Simulation summary

crystal	symmetry	case	functional	remark	dimensionless electron–phonon coupling λel-ph	electron mean free path at 300 K [nm]
CdPt3	Cmmm	-	DFT-PBEsol	-	0.267	10.37
InLiSc2	Cmcm	-	DFT-PBEsol	doubtful	0.184	4.710
CaCuLaPd	Amm2	-	DFT-r2SCAN	-	0.466	5.119
SrMgAgAl2	Imm2	on the lattice of SrMgInAl2	DFT-r2SCAN	-	0.386	8.944
As2MoTa	Imm2	+2% biaxial strain parallel to (100)	DFT-PBEsol	-	0.312	7.040
Ta3Nb	Fm-3m	-	DFT-r2SCAN	-	1.124	3.015
NbW	Cmmm	-	DFT-r2SCAN	-	0.299	14.10
Al4BaCaPd2	Amm2	-	DFT-r2SCAN	-	0.348	8.853
Cu5ZnAl2	Cmmm	on the lattice of Ni5ZnAl2	DFT-PBEsol	-	0.206	26.10
Ga2AlN2P	P3m1	-1% biaxial strain in the (11-20) plane	DFT-PBEsol	doubtful	0.238	16.33
AgAu3	Pmm2	-	DFT-PBEsol	-	0.200	28.85
Al3Ti2	C2/m	-	DFT-r2SCAN	-	0.646	3.252
CuSn2	Fm-3m	keeping the PdSn2 lattice	DFT-r2SCAN	-	0.522	10.61
C3HfTi2	Immm	-	DFT-r2SCAN	-	0.229	18.61
Cu3Ir	Pmmm	keeping the IrRh3 lattice	DFT-r2SCAN	-	0.649	4.215
NiSiV	C2/m	keeping the TaNiSi lattice	DFT-r2SCAN	-	0.585	2.362